Compound	Space group	System	Theory	Specific surface energy [J/m2]
Fe5Co	P-3m1, No. 164	(11-20) surface plane, 5.9 Å film	DFT-PBEsol	2.85